Q: What does TASK on r²SCAN geometries give for MgZnO2 (Pmc21) with Sb on 3.12% of the Mg sites (6.6×10²⁰ cm⁻³) (ordered alloy, periodic array of neutral dopants, at the undoped r2SCAN lattice, no spin-orbit coupling) (remark: not checked against measurements)?
A: The unfolded spectral weight at the Fermi wave vector k_F is 67 %, the Sb-projected weight of the band at E_F is 16 % and the band weight on replaced host atom (undoped, at FS) is 0.3 %.